SiO2(101) (α-cristobalite, single SiOH: 4.9 nm⁻²), Al atom (bonded to 4 Cl) of intact adsorbed Al2Cl6, coverage 0.61 × 10¹⁴ cm⁻²
functional: r2SCAN ΔSCF on r2SCAN+rVV10 geometries
remark: not checked against measurements; partly dissociated, with a bond stretched by over 18%; at best metastable, as a reacted form is lower
Al 2p3/2 chemical shift referenced to the aluminum atom bonded to 4 Cl in the free Al2Cl6 molecule: -1.39 eV
Al 2p3/2 CLS in the initial-state approximation, relative to Al bonded to 4 Cl in an isolated Al2Cl6 molecule: -0.79 eV
core-hole screening part of the Al 2p3/2 CLS relative to Al coordinated to 4 Cl in an isolated Al2Cl6 molecule: -0.60 eV

Si-O bond breaking by HF2⁻(aq) in SiO2 modeled as a Si(OSiH3)F2-OSiH3 cluster, explicit solvation by 3 further H2O, 1 mol/L etchant, second pathway other than the lowest identified, proceeding associatively
functional: PBE0-D3(BJ)/SMD//B3LYP-D4
remark: this method missed its lab check
Gibbs energy of activation at 25 °C taken as the largest increase from the reactants or any preceding minimum: 39.9 kJ/mol

ZnO:Li,In (4.17 and 4.17 cat%, respectively), layered hexagonal structure with the layers fixed flat, zero external stress, random alloy modelled by one Zn44Li2In2O48 SQS
functional: r2SCAN+rVV10
ECN of O: 4.4
mean O bond length: 2.028 angstrom

Si–O bond cleavage by HF in the low-k organosilicate cluster model Si(CH3)2F-OSiH3 in aqueous solution, 3 extra explicit H2O, [etchant] = 1 M, associative pathway
functional: B3LYP-D4/C-PCM
remark: this method missed its lab check
Gibbs free energy increase at 25 °C between the two points that define the ωB97M-V barrier: 82.4 kJ/mol

the gas-phase reaction AlH2(MeCp) → AlH + MeCpH, MeCpH: 1-methylcyclopentadiene
functional: optB88-vdW//PBE0-D3(BJ)
remark: not checked against measurements
ΔrH(298 K): 190.0 kJ/mol

Σ5 (001) twist grain boundary in fcc Ag
functional: RPBE
remark: not checked against measurements
work of separation: 0.88 J m⁻²

Pca2₁ HfO2 with 3.12% Ba on cation sites, compensated by vacancies on 1.56% of O sites, biaxially strained (+1%) (001) film, one Hf31BaO63 special quasi-random supercell, monodomain state, direction 1 the long axis and direction 3 the polar axis, with P measured from fluorite
functional: PBEsol
remark: not checked against measurements
e33: -1.64 C/m2
e31: -2.14 C/m2
e32: -1.70 C/m2
e15: -0.41 C/m2
e24: 0.49 C/m2

gas-phase EI fragmentation pathway RuBr(CO)3 + e⁻ → Ru(CO)3 + Br⁺ + 2e⁻
functional: B2GP-PLYP-D3(BJ)//ωB97X-D3(BJ)
remark: not checked against measurements
thermochemical reaction threshold ΔE(0 K): 14.47 eV

amorphous Na2Si2O5, reaction Si-O + H2O → Si-OH + H-O of one molecule with one Si-O bond, at one 1.57 Å bond picked for a low transition state, with the attacked Si bonded to 4 O, and the leaving O to 1 Si and 3 Na at angles of 92°, 100° and 147° to the bond
functional: r2SCAN+rVV10
remark: this method missed its lab check on reaction energies; a learned potential made the glass; other bonds change too; the search is unsure in glasses with a metal; the attacked bond doesn't fully break
energy of the product minus that of the free molecule plus the empty glass: -0.86 eV

TiN(111) with a mixed O/OH termination (O:OH = 2:1) filling all sites of the next N layer, Hf atom (in C6H18HfN3; bonded to 3 N, and to O of the surface) of the adsorbed product of the step O-H* + Hf(NMe2)4 → O-Hf(NMe2)3* + HNMe2, coverage 1.08 × 10¹⁴ cm⁻²
functional: r2SCAN+rVV10
remark: an idealized termination; the product may have lower forms
interatomic distance between bonded Hf and N atoms: 2.02 angstrom
Hf–O bond length to the surface: 2.08 angstrom
height h above the top non-H atom of the adsorbate-free slab: 2.1 angstrom

ZrO2:Si,Sn (6.25 and 6.25 cat%, respectively) in the monoclinic P21/c phase, zero external stress, random alloy modelled by one Zr28Si2Sn2O64 SQS
functional: HSE06
remark: a more distorted form of the stress-free monoclinic phase is lower
⟨ε^S⟩, static relative permittivity: 18.7
minimum principal value of the static relative permittivity tensor at fixed strain: 15.8
intermediate principal static dielectric constant at constant strain: 18.9
highest principal component of the static clamped-strain permittivity: 21.5

rock salt ZnO with Sr on 25% of the cation sites, stress-free, one quasi-random Zn36Sr12O48 cell
functional: HSE06 on r2SCAN+rVV10 geometries
remark: the same calculation in r2SCAN+rVV10 missed its lab check
energy difference from the wurtzite phase, E − E_wurtzite: 205.5 meV per formula unit

the reaction Al(EtCp)(CH3)* → Al(CH3)* + (EtCp)* on Al/Co-terminated CoAl(110)
functional: rev-vdW-DF2
stretched Al-C bond length in the TS geometry (bond breaking): 2.68 angstrom
abs(ν_imag) at the TS, rigid slab: 163 cm^-1
Bader charge on the adsorbate in the transition state (net): 0.03 e
zero-point energy correction to the forward activation energy: 0.01 eV

Al(C2H5)2I adsorbed on the Al/Sc termination of Al3Sc(111)
functional: RPBE//rev-vdW-DF2
remark: the same calculation in rev-vdW-DF2 missed its lab check on binding energies; an adsorbate has partly split; some starts fell apart, so it may be short-lived
harmonic Gibbs free energy of adsorption at 10 Pa and 200 °C: 0.71 eV
harmonic Gibbs free energy of adsorption at 10 Pa and 300 °C: 0.99 eV
harmonic Gibbs free energy of adsorption at 10 Pa and 400 °C: 1.27 eV

CHOH* decomposition to CH* + OH* on an Ni-terminated δ-Ni2Si(100) slab with axes labelled so that b < a < c
functional: rev-vdW-DF2
remark: not checked against measurements
reaction energy at infinite separation of the adsorbed species: -0.72 eV

cleavage of the Ir(CO)4–H bond in gas-phase IrH(CO)4
functional: B2GP-PLYP-D3(BJ)//ωB97X-D3(BJ)
remark: not checked against measurements
bond dissociation energy (BDE) at 0 K: 3.13 eV

AlB2-type ScB2
functional: PBEsol + Boltzmann transport with electron-phonon scattering
remark: the same calculation in r2SCAN missed its lab check on Hall coefficients for a constant mean free path
weak-field ordinary Hall coefficient at 295 K with the magnetic field along the a axis: 0.722 ×10⁻¹⁰ m³/C
ordinary part of the weak-field Hall coefficient at 295 K for H//c (RH < 0 if electron-like): -0.159 ×10⁻¹⁰ m³/C
direction-averaged initial slope dρ_H/dB of the ordinary Hall resistivity at 295 K (negative if electron-like): 0.428 ×10⁻¹⁰ m³/C
lattice-scattering-limited Hall mobility at 295 K based on averages over directions: 5.8 cm²/(V s)

Rb3Au7 in Cmmm, r2SCAN structure, axes a < c < b
functional: LAK
Sharvin conductance per unit area through the (001) plane: 0.302 ×10¹⁵ S/m²
Sharvin conductance per unit area through the (100) plane: 0.135 ×10¹⁵ S/m²
Sharvin conductance per unit area through the (010) plane: 0.165 ×10¹⁵ S/m²
Sharvin conductance per unit area through the (110) plane: 0.148 ×10¹⁵ S/m²
Sharvin conductance per unit area through the (101) plane: 0.229 ×10¹⁵ S/m²
Sharvin conductance per unit area through the (011) plane: 0.274 ×10¹⁵ S/m²

amorphous In-Ga-Zn oxide (In:Ga:Zn = 1:1:2), O atom (bonded to 3 In and 1 Ga at 1.91 to 2.41 Å), defect-free, quenched sample 5
functional: LAK on r2SCAN geometries
remark: such values missed their lab check; a learned potential made the glass
¹⁷O C_Q: 1.52 MHz

pristine surface of amorphous InGaZnO4, C atom (in C6H16NSi; bonded to H, 2 C and N; one of 2 alike) of reacted SiH3(NiPr2) (split into C6H16NSi (on Ga and O) and H (on Zn)), coverage 0.86 × 10¹⁴ cm⁻²
functional: HSE06 ΔSCF on r2SCAN+rVV10 geometries
remark: not checked against measurements; one small patch, and a learned potential made the glass; other products may be lower
core-level C 1s binding-energy shift (relative to C bonded to H, N and 2 C in gaseous SiH3(NiPr2)): 0.81 eV

cubic Sc2O3, Mo incorporated on the Sc sublattice (Mo_Sc), site 8a, first coordination shell 6 × O, average site–O distance 2.12 Å
functional: DD-RSH-CAM
PL band width W(300 K) for hole capture by the 0 state: 0.73 eV

dissociative electron attachment to gas-phase NbOF2 yielding F⁻ and NbOF
functional: ωB97M-V//ωB97X-D3(BJ)
remark: not checked against measurements
thermochemical reaction threshold ΔE(0 K): 3.02 eV

wurtzite-type AlN with boron substituted on 8.33% of the cation sites, (0001) film, εxx = εyy = 0%, single SQS cell (Al44B4N48), single ferroelectric domain
functional: r2SCAN
remark: the same calculation in r2SCAN+rVV10 missed its lab check
effective d33 of a film clamped by its substrate, along the film normal: 3.38 pm/V

MoP in P-6m2, unsupported 1.68-nm-thick nanosheet with (10-10) faces, made, asymmetric slab of 12 atomic layers, P-terminated top surface
functional: PBEsol + non-self-consistent spin-orbit coupling on rescaled r2SCAN geometries
g(EF), electronic density of states per atom at the Fermi level: 0.519 states/(eV atom)

carbon interstitial (C_i) in the vicinity of the SiO2–4H-SiC(1-100) interface, 1.1 Å into the amorphous SiO2 from interface 1, bonded to 1 C + 1 O at charge +2, bonded to 1 O + 2 Si at charge -2
functional: HSE06
remark: one site in one model
net spin moment, q = +1: 1 Bohr magnetons
d_min of the C atom (bond to O, q = +1): 1.265 angstrom
net atomic charge on the C atom from IAO population analysis, charge state +1: 0.33 e
largest atomic Hirshfeld spin population, on C, charge state +1: 0.58 Bohr magnetons

bare anatase TiO2(101), etch step *Ti + *OH + HF(g) → *Ti-F + H2O(g) (HF turning OH into H2O; once the site has reacted with 1 HF), 1.16 nm² cell
functional: HSE06-D3(BJ)//r2SCAN+rVV10
remark: not checked against measurements; a better way to the gas may need less; the barrier may be largely the molecule's release from another site
overall energy barrier, desorption included (largest energy rise from any state to any later state): 0.90 eV

gas-phase ion-pair formation e⁻ + SnEtCl3 → SnEtCl2⁺ + Cl⁻ + e⁻
functional: B2GP-PLYP-D3(BJ)//ωB97X-D3(BJ)
remark: not checked against measurements
thermochemical reaction threshold ΔE(0 K): 7.83 eV

gas-phase reaction Al(C2H5)2(MeCp) → AlH(C2H5)(MeCp) + C2H4
functional: rev-vdW-DF2//PBE0-D3(BJ)
remark: the same calculation in ωB97M-V missed its lab check
ΔrH(298 K): 105.0 kJ/mol

amorphous Si4O5N2, one CO molecule, at one cell's bottleneck, in a ring of 6 Si, 1 N and 5 O atoms, centred 1.98 Å from the nearest atom of the undisturbed glass, closest contact C to O 2.39 Å
functional: rev-vdW-DF2 on r2SCAN+rVV10 geometries
remark: not checked against measurements; a learned potential made the glass; for the intact gas, which may also react with the glass
permeation energy barrier ΔE_perm (top of the easiest pathway through the glass, with the free gas as zero): 1.60 eV

Y on the Hf sublattice at the 180° domain boundary on (100) in polar orthorhombic HfO2 (Pca2_1, No. 29), wall without tetragonal-mode reversal or polar-layer shift, moving with O kept inside its cation tetrahedron, one q = -1 defect per 51 Å² of wall, located at (0, 0, 0) in the non-polar parent cell
functional: LDA on r2SCAN+rVV10 geometries
remark: not checked against measurements; depends on the cell's width
Eb of the pristine domain wall (same wall area): 0.316 eV

monoclinic HfO2 in P21/c, Cu on Hf's site, charge 0, spin 1/2, about C1 symmetry, nucleus: O with 2 Hf at 2.06 to 2.09 Å and 1 O at 2.35 Å, with the most spin
functional: PBEsol on HSE06 geometries
remark: a lower, rearranged state exists
¹⁷O A_iso: -24.5 MHz
¹⁷O anisotropic hfi parameter (A∥ − a)/2: -93.0 MHz
¹⁷O quadrupolar coupling constant CQ: -9.59 MHz
atomic spin population (Voronoi partitioning): 0.614 electrons

gas-phase reaction BMe2(CH2tBu) → BMe2 + CH2tBu
functional: ωB97M-V//PBE0-D3(BJ)
remark: not checked against measurements
BDE_298: 422.7 kJ/mol
Gibbs free energy change of the reaction at 298 K and 1 bar: 362 kJ/mol
Gibbs free energy change of the reaction at 500 K and 1 bar: 320 kJ/mol
Gibbs free energy change of the reaction at 700 K and 1 bar: 278 kJ/mol